DFT results

With DFT-r2SCAN, we obtain for TiRuTe [F-43m] (remark: signs depend on the cell's orientation) a r41 of -0.99 pm/V.

With DFT-r2SCAN, we obtain for cubic NiP2 [Pa-3] a mean onsite force constant of the nickel atoms of 262 N/m and a mean onsite force constant of the phosphorus atoms of 222 N/m.

Calculations on N2 O3 Ti3 [Cm] with DFT-r2SCAN (remark: signs depend on the cell's orientation) yield a SHG coefficient d12 of -20.7 pm/V, a SHG coefficient d13 of 13.6 pm/V, a SHG coefficient d11 of -10.3 pm/V, a SHG coefficient d32 of -4.11 pm/V, a SHG coefficient d31 of -0.99 pm/V and a SHG coefficient d33 of 0.21 pm/V.

With DFT-HSE06, we obtain for F6 La1 Rh1 [Fm-3m] an electronic dielectric constant of 2.22, a real part of the refractive index of 1.49, a refractive index anisotropy (Δn) of 0.000, a reflectance in the transparent region below the gap of 0.039 and an optical polarizability of 10.9 Å³ per formula unit.

Calculations on Li3BP2O8 [P-1] (at 300 K) with DFT-r2SCAN yield a phonon thermal conductivity in the a direction inside one 100 nm grain of 2.7 W/(m K), a phonon thermal conductivity in the b direction inside one 100 nm grain of 2.5 W/(m K) and a grain-interior phonon thermal conductivity parallel to c at 100 nm grain size of 2.6 W/(m K).

With r2SCAN with spin–orbit coupling, we obtain for electrons in TlGaSe2 [I4/mcm] (remark: The undoped crystal's own electrons and holes change the coefficient by 10 μV/K or more up to 10¹⁸ per cm³ at 600 K and up to 10¹⁹ at 900 K, and the second set's often at heavier doping and lower temperature too. Those values hang on the gap, and on giving electrons and holes the same relaxation time. r2SCAN usually makes a gap too narrow. HSE06 gives these bands a gap of 0.73 eV) a maximum power factor divided by relaxation time at 300 K with a Seebeck coefficient magnitude of at least 100 μV/K of 2.9 ×10¹⁰ W/(m K² s) and a maximum power factor divided by relaxation time at 600 K with a Seebeck coefficient magnitude of at least 100 μV/K of 11 ×10¹⁰ W/(m K² s).

Calculations on MgHgSi2P4 [I-4] (at 600 K) with DFT-r2SCAN yield a frequency ω at which the normalized cumulative κL of 100 nm grains reaches 50% of 114 cm-1 and a frequency ω at which the normalized cumulative κL of 100 nm grains reaches 90% of 254 cm-1.

With DFT-r2SCAN, we obtain for Y2ZrS5 [Pnma] (at 300 K) a median free path ℓ of the phonons that carry heat of 32 nm, a median vg (heat carriers) of 3.1 km s⁻¹ and a median lifetime of heat-carrying phonons of 10 ps.

Calculations on mobile holes (h⁺) in double perovskite Ba2InTaO6 with HSE06 with spin–orbit coupling yield a (PF/τ)_max (300 K) of 40 ×10¹⁰ W/(m K² s), a (PF/τ)_max (600 K) of 74 ×10¹⁰ W/(m K² s) and a (PF/τ)_max (900 K) of 88 ×10¹⁰ W/(m K² s).

With DFT-r2SCAN, we obtain for Sc4TiN4 [I4/m] (remark: without LO-TO splitting) a highest Γ-point phonon frequency of 600 cm-1.

Calculations on Bi3 Co1 O7 [Ama2] (evaluated at temperature T = 300 K) with r2SCAN+U yield a median free path ℓ of the phonons that carry heat of 25 nm, a median vg (heat carriers) of 2.1 km s⁻¹ and a median lifetime of heat-carrying phonons of 12 ps.

With r2SCAN+rVV10, we obtain for CuAu-ordered CuInTe2 [P-4m2] a root-mean-square displacement of Cu along one axis at 298 K of 0.138 Å, a root-mean-square displacement of In along one axis at 298 K of 0.119 Å and a root-mean-square displacement of Te along one axis at 298 K of 0.111 Å.